{"formula": "ZnLaSi", "sg": "P6_3/mmc, hexagonal", "xc": "HSE", "elastic constant C33 [GPa]": 124.1, "elastic constant C44 [GPa]": 62.68, "ν (Hill average)": 0.189, "longitudinal sound velocity vl (polycrystalline) [km s⁻¹]": 5.349, "aggregate shear-wave velocity VS [km s⁻¹]": 3.311, "Debye temperature ΘD from the average sound velocity [K]": 384.6}
{"formula": "W2InGaO8", "sg": "Imm2", "xc": "MACE-MPA-0 (machine-learned potential)", "remark": "without LO-TO splitting", "highest-frequency Γ mode without LO–TO splitting [cm-1]": 718}